Calculated properties

LuScZnIn (space group I4/mmm) by r2SCAN → mean density of states in a window of roughly ±0.4 eV centred on E_F 0.585 states/eV per atom, maximum zone-centre phonon frequency ω_max of the modelled cell 207.7 cm-1, ΔE_mix vs. P4/mmm Sc2ZnIn and P4/mmm Lu2ZnIn 5.796 meV/atom
Zr4Ti2AgIn (space group Pm) by PBEsol → mean density of states in a window of roughly ±0.4 eV centred on E_F 1.055 states/eV per atom, Hill-averaged shear modulus G_H 55.09 GPa, modulus of elasticity (Hill average) 142.1 GPa, maximum zone-centre phonon frequency ω_max of the modelled cell 270.7 cm-1, ΔE_mix vs. Pm-3 Zr6AgIn and Pm-3 Ti6AgIn 26.95 meV/atom, Poisson's ratio (Voigt–Reuss–Hill average) 0.290
A15 Mo3Ga (space group Pm-3n) by SCAN → mean density of states in a window of roughly ±0.4 eV centred on E_F 0.418 states/eV per atom
Pt4Ag6LiAu (space group I4/mmm) by WC (remark: doubtful) → mean density of states in a window of roughly ±0.4 eV centred on E_F 0.477 states/eV per atom